Calculated properties

HSE12s gives Sc3SeS2 (100) (Immm) (7.4 Å slab) a work function of 3.05 eV.
r2SCAN gives SnIn4Te5 (110) (I4/mmm) (12.4 Å slab) a work function of 4.39 eV.
HSE06 predicts that RhTa5 (010) (Cmmm) (13.6 Å slab) has a work function of 4.83 eV.
MS-B86bl predicts that CuIr (100) (C2/m) (4.3 Å slab) has a work function of 5.12 eV.
r2SCAN gives Au5Pd4 (100) (I4/mmm) (12.8 Å slab) a work function of 4.90 eV.
r2SCAN+SOC gives Al2ScLa (110) (P4/mmm) (5.0 Å slab) a work function of 2.90 eV.
r2SCAN predicts that Ga3Ag3Ca (010) (P2_1/m) (8.7 Å slab) has a work function of 3.86 eV.
HSE06 gives a (10-10)-oriented slab of Zn2Cu7 (≈12-Å-thick layer) (remark: doubtful) a work function of 4.50 eV.
r2SCAN+rVV10 predicts that Al2Ni2Co (001) (I4/mmm) (21.5 Å slab) has a work function of 4.84 eV.
GAM predicts that TiZr2Si2 (100) (P4/mbm) (10.2 Å slab) has a work function of 3.38 eV.
BEEF-vdW gives NbZr3C2N2 (11-20) (R-3m) (8.1 Å slab) a work function of 3.29 eV.
HSE06 gives CuAuSrSi2 (100) (I-4m2) (6.4 Å slab) a work function of 3.84 eV.
r2SCAN predicts that the (110) surface of LiTaRuSi (F-43m) (6.4 Å film) has a work function of 3.57 eV.
v2-sregTM gives Au3Pd3Sc (10-11) (R-3) (11.8 Å slab) a work function of 4.69 eV.
r2SCAN+SOC gives Al6AuLa2Ge4 (10-11) (R-3m) (11.0 Å slab) a work function of 3.46 eV.
SG4 gives the (110) surface of Ba4PtAg2 (C2/m) (13.5 Å film) a work function of 2.26 eV.
PBEsol predicts that the (100) surface of Pt5Ag4 (I4/mmm) (8.5 Å film) has a work function of 4.89 eV.
r2SCAN+D3(BJ) predicts that the (100) surface of Zn7Al (I4/mmm) (9.7 Å film) has a work function of 4.50 eV.
PBEsol predicts that a (101)-oriented slab of PtIr2Ti3 (film thickness ca. 11 Å, Miller indices {301} in the underlying tetragonal lattice, Rh substitution at the outermost Ir positions) has a work function of 4.14 eV.
r2SCAN gives a (10-10) film of LaPtPdIn (about 8 Å thick) a work function of 3.41 eV.
PBEsol predicts that CuPr2O4 (100) (I4/mmm) (3.9 Å slab) has a work function of 3.86 eV.
PBEsol gives Bi2AuTe (11-20) (R-3m) (4.2 Å slab) a work function of 3.89 eV.
r2SCAN+D3(BJ)-ATM gives WVTaSi6 (010) (Fmm2) (7.9 Å slab) a work function of 4.33 eV.
HSE06 gives CuZrLa (100) (Cmcm) (10.1 Å slab) a work function of 3.12 eV.